{"formula": "protolysis reaction RhCl₃(g) + HN(CH₃)₂(g) → Rh(N(CH₃)₂)Cl₂(g) + HCl(g)", "xc": "r2SCAN-D4//ωB97X-D3(BJ)", "remark": "the same calculation in ωB97M-V missed its lab check on activation energies; a ground state's spin is unsure", "enthalpy barrier at 298 K with respect to the free reactants on the triplet potential energy surface [kJ mol⁻¹]": -47.0}
{"formula": "the gas-phase protolysis Sc(acac)3 + HCl → Sc(acac)2Cl + Hacac", "case": "Hacac: acetylacetone (enol), acac: acetylacetonate", "xc": "r2SCAN-D4//ωB97X-D3(BJ)", "remark": "the same calculation in ωB97M-V missed its lab check on activation energies; the saddle lies below the separated products", "ΔH‡ (298 K, singlet path, vs. separated reactants) [kJ mol⁻¹]": -9.0}
{"formula": "gas-phase abstraction Cu(P(CH3)3)Cp + O → Cu(P(CH2)(CH3)2)Cp + OH", "xc": "PBE0-D3(BJ)//ωB97X-D3(BJ)", "remark": "the same calculation in ωB97M-V missed its lab check on activation energies; the saddle lies below the separated products", "enthalpy barrier at 298 K with respect to the free reactants on the triplet potential energy surface [kJ mol⁻¹]": -112.6}
{"formula": "gas-phase HF activation by PtCl₂(CO)₂ through oxidative addition to yield PtHCl₂F(CO)₂", "xc": "PW6B95-D3(BJ)//ωB97X-D3(BJ)", "remark": "the same calculation in ωB97M-V missed its lab check on activation energies; a far lower saddle may exist", "ΔH‡ (298 K, singlet path, vs. separated reactants) [kJ mol⁻¹]": 303.1}
{"formula": "protolytic elimination of H₂ from SiH₂Cl₂ + HBr to form SiHBrCl₂ in the gas phase", "xc": "ωB97M-V//ωB97X-D3(BJ)", "remark": "this method missed its lab check on activation energies", "ΔH‡ (298 K, singlet path, vs. separated reactants) [kJ mol⁻¹]": 151.9}
{"formula": "protolytic elimination of CH₄ from Ta(CH₃)₃Cl₂ + CH₃SH to form Ta(CH₃S)(CH₃)₂Cl₂ in the gas phase", "xc": "CCSD(T)//ωB97X-D3(BJ)", "remark": "the same calculation in ωB97M-V missed its lab check on activation energies; its basis overbinds saddles with such heavy atoms, so the barrier is probably too low", "ΔH‡ (298 K, singlet path, vs. separated reactants) [kJ mol⁻¹]": 50.9}
{"formula": "protolytic elimination of CH₄ from AlH(CH₃O)(CH₃) + CH₃OH to form AlH(CH₃O)₂ in the gas phase", "xc": "PW6B95-D3(BJ)//ωB97X-D3(BJ)", "remark": "the same calculation in ωB97M-V missed its lab check on activation energies", "ΔH‡ (298 K, singlet path, vs. separated reactants) [kJ mol⁻¹]": -12.2}
{"formula": "ligand-exchange pathway from WH₂(O)Cl₂ + SiH₄ to WH₃(O)Cl + SiH₃Cl in the gas phase", "xc": "CCSD(T)//ωB97X-D3(BJ) (ωB97X-V for some structures)", "remark": "not checked against measurements; its basis overbinds saddles with such heavy atoms, so the barrier is probably too low", "ΔH‡ (298 K, singlet path, vs. separated reactants) [kJ mol⁻¹]": 72.9}